Formula	Space group	Functional	V/N [A^3/atom]
Cu2ZnGeSe3Te	Cm	DFT-PBEsol	23